First-principles data

Formula & Symmetry & Case & observed & Functional & Computed E_g [eV] \\
\hline
AgO4I & I-42m, #121 & -0.5% biaxial strain in the (001) plane & unstrained AgO4I (I41/a): optical gap = 1.69 eV (powder, direct, UV-vis diffuse reflectance) & HSE06 & 1.63 \\
VTiCN & P4/mmm & +2% uniaxial strain along [001], other dimensions held & - & LDA & 0.00 \\